First-principles data

- Ti3TaNi2 (space group Fmm2): SevenNet-0 (machine-learned potential) bulk modulus 154 GPa
- Al$_{4}$AsSb$_{3}$ (space group Pmm2): DFT (LDA) bulk modulus 60 GPa
- V$_{2}$MoFe (space group Fm$\bar{3}$m): DFT-HSE06 bulk modulus 249 GPa
- BaTiN2 (space group I-42d): DFT-PBEsol bulk modulus 102 GPa
- TiNi5P (space group P4/mmm): DFT-HSE06 bulk modulus 208 GPa
- AuSnAs (space group P3m1): PET-OMAD-S (machine-learned potential) bulk modulus 78 GPa
- SrGe$_{4}$O$_{9}$ (space group C2): HISS bulk modulus 134 GPa
- Mg$_{2}$HgZn$_{3}$Te$_{6}$ (space group P3m1): MACE-MPA-0 (machine-learned potential) bulk modulus 39 GPa